Computed values

GLLB-SC predicts that ordered Ga$_{0.6}$Al$_{0.4}$P$_{0.8}$As$_{0.2}$ (space group No. 8) has a m$_h$* (harmonic average over directions) of 0.304 m₀.
r2SCAN predicts that ordered HTa$_{0.5}$Nb$_{0.5}$O$_3$ (space group No. 148) has a m$_h$* (harmonic average over directions) of 0.772 m₀.
PBE+D3(BJ) gives ordered GaTe$_{0.75}$Se$_{0.25}$ (space group No. 156) (uniaxial [0001] strain of +1%) a m$_h$* (harmonic average over directions) of 0.154 m₀.
LDA predicts that ZnCdIn4Se8 (space group C2) (+0.5% uniaxial strain along [001]) has a m$_h$* (harmonic average over directions) of 0.250 m₀.
PBEsol predicts that ZrSi$_4$C$_5$ (space group No. 156) has a m$_h$* (harmonic average over directions) of 0.254 m₀.
LDA gives PbGeSSe (space group No. 26) (-0.5% equibiaxial strain in (010)) a m$_h$* (harmonic average over directions) of 0.498 m₀.
GLLB-SC predicts that ordered Hf$_{0.5}$Ti$_{0.5}$O$_2$ (space group No. 11) (under 1.5 GPa) (remark: doubtful) has a m$_h$* (harmonic average over directions) of 1.646 m₀.
PBEsol gives Si$_2$GeO$_6$ (space group No. 21) (uniaxial [100] strain of +2%) (remark: doubtful) a m$_h$* (harmonic average over directions) of 2.801 m₀.